DFT results

Within DFT (LDA), NaCl-type AlN with B substituting 8.33% of the cations (stress-free, Al44B4N48 SQS supercell, one configuration) (remark: the same calculation in r2SCAN+rVV10 missed its lab check) is found to have a ΔE vs. wurtzite (B4) of 293.3 meV per formula unit.

the Σ7 (321)[-111] symmetric tilt grain boundary in fcc Au was studied in DFT-PBEsol (remark: the same calculation in r2SCAN missed its lab check), where its grain boundary formation energy equals 0.482 J/m2.